Simulation summary

r²SCAN predicts that Ca2YAg9 (R-3m) has a reflectance at 450 nm of 60 %, a reflectance at 550 nm of 78 %, a reflectance at 633 nm of 82 % and a reflectance at 650 nm of 82 %.